Ir1 Sb2 (space group P21/c), missing antimony atom (v_Sb), site 4e, (x, y, z) = (0.35, 0.13, 0.62), μ limit with the lowest defect E_form / r2SCAN with HSE06 band edges (remark: further charges may be stable) / E_form (E_F at midgap): 2.81 eV